compound & case & method & calculated widest gap near the Fermi level [eV] & calculated gap between filled and empty levels [eV] \\
\hline
InBi$_3$Sb$_2$Te$_9$ & neutral tellurium vacancy (site 2 of 9) in a sheet, 30-atom supercell & HSE & 0.691 & 0.269 \\